the reaction Al(iPr-amd)(C2H5)* → Al(iPr-amd)* + C2H5* on Al-terminated NiAl(100), iPr-amd: N,N'-diisopropylacetamidinate by harmonic transition-state theory on RPBE//rev-vdW-DF2 (remark: the barrier may be far too high, as the top wasn't joined to the reactant; no saddle, as the path falls straight to the products) -> log10 of the forward rate constant in s⁻¹ (200 °C) 12.7, log10 of the forward rate constant in s⁻¹ (300 °C) 13.1, log10 of the forward rate constant in s⁻¹ (400 °C) 13.1, log10 of the backward rate constant in s⁻¹ (300 °C, per site at unit coverages) 12.2
the reaction (CH3)2NNH2* → N(CH3)2* + NH2* on Mo(110) precovered with 1.8 CH2CHCHCH2 per nm², 1.12 nm² cell by harmonic transition-state theory on rev-vdW-DF2 (remark: this method missed its lab check on clean surfaces' barriers; the layer has a lower arrangement that the search missed; may be too fast, as any rise to the separated fragments isn't counted) -> log10 of the forward rate constant in s⁻¹ (200 °C) 12.4, log10 of the forward rate constant in s⁻¹ (300 °C) 12.7, log10 of the forward rate constant in s⁻¹ (400 °C) 12.8